SiH3SiH2 adsorbate on a C54-type TiSi2(111) slab with Si termination and 3.7 preadsorbed N(CH3)2 per nm², lateral cell area: 1.36 nm² by rev-vdW-DF2 => shortest bond from adsorbate Si to surface Si 2.33 Å, shortest Si–Ti bond length between adsorbate and surface 2.79 Å, shortest H–Ti bond length between adsorbate and surface 1.98 Å, length of the longest Si-H bond within the adsorbed species 1.60 Å, d(Si–Si) in the adsorbate 2.35 Å
SiF2 adsorbate on a bare silicon (100) substrate, p(2×2) buckled-dimer surface, coverage 0.85 × 10¹⁴ cm⁻², molecular state by r²SCAN+rVV10 => shortest adsorbate Si–surface Si bond length 2.39 Å, largest Si-F bond length change upon adsorption -0.011 Å
SiH3SiHSiH3(ads) on Si-terminated WSi2(112), tetragonal phase by rev-vdW-DF2 => shortest bond from adsorbate Si to surface Si 2.35 Å, Si–H bond length in the adsorbate 1.50 Å, d(Si–Si) in the adsorbate 2.35 Å
SiH2SiH2(ads) on Si-terminated MoSi2(112), tetragonal phase by rev-vdW-DF2 (remark: some starts fell apart, so it may be short-lived) => shortest bond from adsorbate Si to surface Si 2.38 Å, Si–H bond length in the adsorbate 1.50 Å, d(Si–Si) in the adsorbate 2.40 Å
SiFCH3 on the Si-terminated (10-12) surface of NbSi2 by rev-vdW-DF2 => shortest bond from adsorbate Si to surface Si 2.53 Å, shortest Si–Nb bond length between adsorbate and surface 2.55 Å, C–H bond length in the adsorbate 1.10 Å, C–Si bond length in the adsorbate 1.87 Å, Si–F bond length in the adsorbate 1.63 Å
SiCl2SiCl3 adsorbed on the (010) surface of NiSi with mixed Ni/Si termination (lattice parameters b < a < c) by rev-vdW-DF2 => shortest bond from adsorbate Si to surface Si 2.36 Å, shortest Cl–Ni bond length between adsorbate and surface 2.29 Å, length of the longest Cl-Si bond within the adsorbed species 2.41 Å, d(Si–Si) in the adsorbate 2.36 Å
SiI on Mo(110) with 16.9 preadsorbed Si atoms per nm², lateral cell area: 1.12 nm² by rev-vdW-DF2 (remark: the surface itself rearranges) => shortest bond from adsorbate Si to surface Si 2.35 Å, Si–I bond length in the adsorbate 2.49 Å
surface-bound SiClF2 on PtSi (011) in the b < a < c axis setting, Si-terminated by rev-vdW-DF2 => shortest bond from adsorbate Si to surface Si 2.33 Å, F–Si bond length in the adsorbate 1.60 Å, Si–Cl bond length in the adsorbate 2.05 Å
cyclo[C(CH2CH3)(SiCl)CHCHCHCH] adsorbed on Si-terminated NiSi2(111) by rev-vdW-DF2 => shortest bond from adsorbate Si to surface Si 2.39 Å, shortest Si–Ni bond length between adsorbate and surface 2.41 Å, shortest C–Si bond length between adsorbate and surface 1.96 Å, largest C-C bond length inside the adsorbate 1.59 Å, C–Si bond length in the adsorbate 1.95 Å, Si–Cl bond length in the adsorbate 2.12 Å
SiFI adsorbed on Si-terminated ZrSi2(021) (axes c < a < b) by rev-vdW-DF2 => shortest bond from adsorbate Si to surface Si 2.39 Å, shortest Si–Zr bond length between adsorbate and surface 3.31 Å, F–Si bond length in the adsorbate 1.62 Å, Si–I bond length in the adsorbate 2.52 Å
SiN(CH3)2 on the Si-terminated (10-12) surface of TaSi2 by rev-vdW-DF2 => shortest bond from adsorbate Si to surface Si 2.50 Å, shortest Si–Ta bond length between adsorbate and surface 2.54 Å, C–N bond length in the adsorbate 1.46 Å, N–Si bond length in the adsorbate 1.71 Å
SiClI3 on the Si-terminated (110) surface of Mo3Si by rev-vdW-DF2 (remark: some starts fell apart, so it may be short-lived) => shortest bond from adsorbate Si to surface Si 2.49 Å, shortest I–Mo bond length between adsorbate and surface 2.85 Å, Cl–Si bond length in the adsorbate 2.11 Å, length of the longest Si-I bond within the adsorbed species 2.76 Å